Calculated properties

crystal; symmetry; case; method; result
ZrSnS2Se2; -; Cl_Se defect in a sheet, 25% Cl; DFT (PBE); "height between the outermost atoms 3.358 Å; mean distance from the doped site to its 3 nearest neighbours 2.835 Å; change in area per atom 3.052 %"
LiSbSe2; No. 8; (010) surface, 5.7 Å film; HSE06@PBE; ionization potential 5.4 eV